Q: What does r²SCAN give for the (100) surface of Ti3Sn2N5 (C2/m) (10.0 Å film) (remark: doubtful: it includes the strain energy of another functional's geometry)?
A: The surface energy per unit area is -0.79 J m-2.